DFT results

At the DFT-r2SCAN level, tetragonal MnNiIr<sub>2</sub> (P4/mmm) shows a real relative permittivity (n² − k²) at 633 nm of -7.9 and an Im(ε) at 633 nm of 36.
At the DFT-r2SCAN level, hexagonal Hf<sub>3</sub>NiAu<sub>2</sub>Al<sub>3</sub> (P-62m) shows a real relative permittivity (n² − k²) at 633 nm of 3.4 and an Im(ε) at 633 nm of 21.
At the DFT-r2SCAN level, monoclinic La<sub>2</sub>Ir<sub>2</sub>Si<sub>2</sub>C (C2/m) shows a real relative permittivity (n² − k²) at 633 nm of 6.2 and an Im(ε) at 633 nm of 16.
At the DFT-r2SCAN level, orthorhombic SrCu<sub>2</sub>GaAl<sub>2</sub> (Cmcm) shows a real relative permittivity (n² − k²) at 633 nm of 4.5 and an Im(ε) at 633 nm of 29.
According to r2SCAN+rVV10, monoclinic Ta<sub>2</sub>WTe<sub>6</sub> (C2/m) has a real relative permittivity (n² − k²) at 633 nm of 13 and an Im(ε) at 633 nm of 9.5.
According to DFT-r2SCAN, beta-DyAl<sub>3</sub> (R-3m) has a real relative permittivity (n² − k²) at 633 nm of 0.30 and an Im(ε) at 633 nm of 32.
At the DFT-r2SCAN level, cubic Ce<sub>6</sub>Mg<sub>23</sub>Sn (Fm-3m) shows a real relative permittivity (n² − k²) at 633 nm of -6.0 and an Im(ε) at 633 nm of 18.
According to DFT-r2SCAN, tetragonal Ni<sub>2</sub>RuZn (P4/mmm) has a real relative permittivity (n² − k²) at 633 nm of -9.0 and an Im(ε) at 633 nm of 33.
At the DFT-r2SCAN level, hexagonal Ba<sub>10</sub>Ge<sub>7</sub>O<sub>3</sub> (P-6m2) shows a real relative permittivity (n² − k²) at 633 nm of 7.2 and an Im(ε) at 633 nm of 5.7.
At the DFT-r2SCAN level, Mg3Ag2In (P4/mmm) shows a real relative permittivity (n² − k²) at 633 nm of -31 and an Im(ε) at 633 nm of 17.
According to DFT-r2SCAN, MnP-type PdGe (Pnma) has a real relative permittivity (n² − k²) at 633 nm of 2.0 and an Im(ε) at 633 nm of 23.
According to DFT-r2SCAN, tetragonal NiAuAl (I4mm) has a real relative permittivity (n² − k²) at 633 nm of -9.6 and an Im(ε) at 633 nm of 12.
According to DFT-r2SCAN, triclinic VW<sub>4</sub>Mo<sub>2</sub> (P-1) has a real relative permittivity (n² − k²) at 633 nm of -0.86 and an Im(ε) at 633 nm of 27.
According to r2SCAN+rVV10, AgTaNbS4 (P3m1) has a real relative permittivity (n² − k²) at 633 nm of 11 and an Im(ε) at 633 nm of 4.2.
According to r2SCAN+rVV10, hexagonal SnS (P6<sub>3</sub>mc) has a real relative permittivity (n² − k²) at 633 nm of 14 and an Im(ε) at 633 nm of 1.7.
At the DFT-r2SCAN level, tetragonal Mg<sub>4</sub>Au<sub>5</sub>Sn (P4/mmm) shows a real relative permittivity (n² − k²) at 633 nm of -31 and an Im(ε) at 633 nm of 18.
According to DFT-r2SCAN, orthorhombic CaRuCu (Imma) has a real relative permittivity (n² − k²) at 633 nm of -4.6 and an Im(ε) at 633 nm of 22.
At the DFT-r2SCAN level, cubic HfRhZnAl (F-43m) shows a real relative permittivity (n² − k²) at 633 nm of -0.41 and an Im(ε) at 633 nm of 15.
At the DFT-r2SCAN level, cubic TiAl<sub>3</sub> shows a real relative permittivity (n² − k²) at 633 nm of 5.6 and an Im(ε) at 633 nm of 15.
At the DFT-r2SCAN level, monoclinic Pd<sub>2</sub>TeSe<sub>2</sub> (P2<sub>1</sub>/m) shows a real relative permittivity (n² − k²) at 633 nm of -5.9 and an Im(ε) at 633 nm of 17.
According to r2SCAN+rVV10, trigonal BaCaAg<sub>2</sub>Bi<sub>2</sub> (P-3m1) has a real relative permittivity (n² − k²) at 633 nm of 18 and an Im(ε) at 633 nm of 19.
According to DFT-r2SCAN, tetragonal LaY<sub>2</sub>SnN (P4/mmm) has a real relative permittivity (n² − k²) at 633 nm of 3.0 and an Im(ε) at 633 nm of 6.7.
According to DFT-r2SCAN, hexagonal Zr<sub>5</sub>Sn<sub>3</sub>N (P6<sub>3</sub>/mcm) has a real relative permittivity (n² − k²) at 633 nm of 5.6 and an Im(ε) at 633 nm of 18.
According to DFT-r2SCAN, W3Al (Pm-3n) has a real relative permittivity (n² − k²) at 633 nm of 9.4 and an Im(ε) at 633 nm of 27.
According to DFT-r2SCAN, Cu2Au2Sn (P4/mbm) has a real relative permittivity (n² − k²) at 633 nm of -16 and an Im(ε) at 633 nm of 17.
At the DFT-r2SCAN level, tetragonal Y<sub>3</sub>Cu<sub>2</sub>B<sub>2</sub>N<sub>3</sub> (I4/mmm) shows a real relative permittivity (n² − k²) at 633 nm of 2.0 and an Im(ε) at 633 nm of 3.6.
According to DFT-r2SCAN, Y12Cu5In (Immm) has a real relative permittivity (n² − k²) at 633 nm of -6.4 and an Im(ε) at 633 nm of 16.
According to DFT-r2SCAN, trigonal Sr<sub>2</sub>PtSn<sub>6</sub> (P-3m1) has a real relative permittivity (n² − k²) at 633 nm of -4.6 and an Im(ε) at 633 nm of 21.
According to r2SCAN+rVV10, PuSn2Sb (P4/mmm) has a real relative permittivity (n² − k²) at 633 nm of -16 and an Im(ε) at 633 nm of 26.
At the DFT-r2SCAN level, Pd8AuAl2 (C2/m) shows a real relative permittivity (n² − k²) at 633 nm of -9.0 and an Im(ε) at 633 nm of 18.
At the DFT-r2SCAN level, NbW2MoB4 (Amm2) shows a real relative permittivity (n² − k²) at 633 nm of -4.5 and an Im(ε) at 633 nm of 17.
According to DFT-r2SCAN, FrTl2In (P21/m) has a real relative permittivity (n² − k²) at 633 nm of -1.6 and an Im(ε) at 633 nm of 17.